1. MgCrC2O6 (#13): r2SCAN+U+rVV10 formation energy from the elements -2.0 eV/atom
2. AlYSr2O5 (#57): r2SCAN+rVV10 formation energy from the elements -3.4 eV/atom
3. Ta5B3 (#10): r²SCAN formation energy from the elements -0.6 eV/atom
4. AuMgSb (#216): r2SCAN+rVV10 formation energy from the elements -0.5 eV/atom
5. Ga2Mn3CrHf6N2 (#74): r²SCAN formation energy from the elements -0.8 eV/atom
6. VAsO4 (#109): r2SCAN+U formation energy from the elements -1.9 eV/atom
7. Li6MgSe4 (P-42m): r²SCAN formation energy from the elements -1.4 eV/atom
8. VMn2 (I4/mmm): PBEsol formation energy from the elements -0.1 eV/atom
9. ScSb2 (P4/nmm): r2SCAN+rVV10 formation energy from the elements -0.6 eV/atom
10. SrVO3F (P21/c): r²SCAN formation energy from the elements -3.1 eV/atom
11. Rb2SrBeH6 (P3): r²SCAN formation energy from the elements -0.4 eV/atom
12. Sc2YNdO6 (#137): r²SCAN formation energy from the elements -3.8 eV/atom